{"compound": "gas-phase dissociative ionization e⁻ + SiCl(NMe2)2 → SiCl(NMe2) + NMe2⁺ (rearranged) + 2 e⁻", "method": "CCSD(T)//ωB97X-D3(BJ)", "remark": "not checked against measurements", "0 K thermochemical limit for the reaction [eV]": 7.68}